{"formula": "monoclinic CsSbSe₂(110)", "sg": "P2₁/c, monoclinic", "case": "top layer CsSe, then SbSe, from the bulk band edges", "xc": "r2SCAN+rVV10", "EA [eV]": 2.77}
{"formula": "KVO3", "sg": "Pbcm", "case": "(120) surface, ending in O over O and O, from the bulk band edges", "xc": "r2SCAN", "EA [eV]": 4.30}
{"formula": "NaPr2IrO6", "sg": "P21/c", "case": "(010) surface, ending in O over O, from the bulk band edges", "xc": "r2SCAN", "remark": "4f levels left out", "EA [eV]": 4.31}
{"formula": "tetragonal Fe₂YBaO₅(112)", "sg": "P4/mmm, tetragonal", "case": "top layer Fe, then 2 O, from the bulk band edges", "xc": "HSE06", "EA [eV]": 1.66}